First-principles data

free film of body-centred tetragonal (P42/mnm) ZnO, bare, from a bulk-plus-surface energy balance alone by r²SCAN+rVV10 (remark: this method missed its lab check; rough under about 2 nm) → thickness below which it is more stable than the wurtzite (P63mc) phase (at that phase's density) 1.4 nm
V_N near the Si3N4/Al0.25Ga0.75N interface on the polar faces of Al0.25Ga0.75N, a-Si3N4, 5.5 Å from interface 1 on metal-polar Al0.25Ga0.75N(0001), site with 3 Si neighbours by TASK (remark: one site in one model; shallow levels aren't counted; the defect moves or rebonds away from this site) → q(E_F = E_VBM), Al0.25Ga0.75N 1 e, q (E_F at Al0.25Ga0.75N CBM) -1 e
silicon nitride Si-N scission by OH⁻ with N(CH3)4⁺ (aqueous, cluster model Si(NH2)(OH)2-NHSiH3), microsolvated by 3 additional H2O, c(preassociated etchant) = 1 mol/L, associative path by LC-ωPBE-D3(BJ)/SMD//B3LYP-D4 (remark: this method missed its lab check; probably overstates the barrier, as another protonated group would leave first; ωB97M-V's Si-N barriers are far below those from measured etch rates) → Gibbs free energy barrier at 25 °C (largest rise from the reactants or any preceding minimum) 61.8 kJ mol⁻¹, log10 of the Eyring rate constant per bond (s⁻¹) at 25 °C and 1 M preassociated etchant 2.0
clean m-HfO2(001), surface Hf atom (bonded to 5 O, and to F of the adsorbate; 0.9 Å below the adsorbate-free surface's top heavy atom) beside intact adsorbed WF6, coverage 0.95 × 10¹⁴ cm⁻² by r²SCAN ΔSCF on r²SCAN+rVV10 geometries (remark: its lab check passed, but had no case like this; the surface is metastable, as it has a lower form; its calibration, in a metal, may not carry over; at best metastable, as a reacted form is lower; a bond of the surface opens; less sure for a transition metal in a compound) → BE(Hf 4f7/2) relative to E_vac of the surface prior to adsorption (single-line experimental calibration) 22.24 eV
α-Al2O3 (R-3c), Y on Al's site next to a vacancy of O, charge 0, atom: O with 3 Al at 1.83 to 1.93 Å and 1 Y at 2.44 Å, 2.4 Å from the defect by HSE06 ΔSCF on r²SCAN geometries (remark: such values missed their lab check) → O 1s core-level shift relative to the perfect crystal -0.54 eV
hexagonal germania, S at the O position, total magnetic moment 0 μB for q = +2 and 1 μB for q = +1, metastable configuration at q = +1 by DD-r²SCAN (remark: it has rearranged away from the named sites; the same atoms are lower as another defect; from an extrapolated curve; such barriers missed their lab check, and real ones can be far lower) → classical electron-capture energy barrier from the crossing of the configuration-coordinate curves, initial charge +2 0.78 eV
N adsorbed on clean Rh(100), coverage 3.5 nm⁻², reaction 1/2 N2(g) → N(surface), surface unit cell of 1.15 nm² by RPBE//r²SCAN+rVV10 (remark: r2SCAN+rVV10 missed its lab check) → mean energy of reaction for building up this coverage from zero -0.13 eV, average reaction energy from 0.9 per nm² to this coverage -0.13 eV
HfAl2O5 glass, one Ar atom, at one cell's bottleneck, in a ring of 4 Al, 2 Hf and 6 O atoms, centred 1.37 Å from the nearest atom of the undisturbed glass, closest contact Ar to Al 2.30 Å by r²SCAN on r²SCAN+rVV10 geometries (remark: not checked against measurements; a learned potential made the glass; bonds of the glass change; the top is approximate, as no saddle converged) → permeation activation energy E_P (maximum along the most favorable pathway through the glass, measured from the free gas) 5.54 eV, E_TS − E_min for diffusion (TS: highest point of the easiest path through the glass, min: lowest-energy site) 3.78 eV
the gas-phase ligand exchange YCl3 + AlH(CH3)2 → YHCl2 + Al(CH3)2Cl by ωB97M-V//ωB97X-D3(BJ) (remark: not checked against measurements) → H(products) − H(reactants) at 298 K 55.6 kJ mol⁻¹, molar Gibbs energy change on reaction at 100 °C and a pressure of 1 bar 50.4 kJ mol⁻¹, molar Gibbs energy change on reaction at 200 °C and a pressure of 1 bar 48.6 kJ mol⁻¹, molar Gibbs energy change on reaction at 300 °C and a pressure of 1 bar 46.6 kJ mol⁻¹, molar Gibbs energy change on reaction at 400 °C and a pressure of 1 bar 44.5 kJ mol⁻¹
F_O in amorphous In-Ga-Zn-O (In:Ga:Zn = 1:3:2), at an O site with original bond lengths of 1.84 and 1.85 Å (Ga–O) and 1.99 Å (Zn–O) by DD-PBE0 (remark: a learned potential made the glass; not checked against measurements; one site in one model; one of its charges may have a lower form; the ion has left its site, so it's more like an interstitial near a neutral vacancy; it settled at another place or with other bonds) → (1−/1+) CTL below the CBM 0.10 eV
zinc-blende gallium(III) phosphide, Cd at the Ga position next to O at the P position, charge -2, atom: O with 2 Ga at 1.87 Å and 1 Cd at 2.32 Å, part of the defect by PBEsol ΔSCF on r²SCAN geometries (remark: such values missed their lab check; one k-point can split like atoms by about 0.3 eV) → O 1s binding energy minus that of oxygen substituting for phosphorus in charge state +1 -1.94 eV
amorphous oxide with a metal composition of In:Ga:Zn = 5:1:3, O atom (bonded to 2 In and 2 Zn; 3.07 Å from the defect) at two interstitial H from a split H2 (charge 0; as one H on metal and a hydroxyl; the metals nearest to either H are Zn at 1.7 Å, Zn at 2.0 Å, In at 2.5 Å, In at 2.6 Å and In at 2.6 Å) by HSE06 on r²SCAN geometries (remark: such values missed their lab check; a learned potential made the glass) → nuclear quadrupole coupling constant C_Q of ¹⁷O 3.35 MHz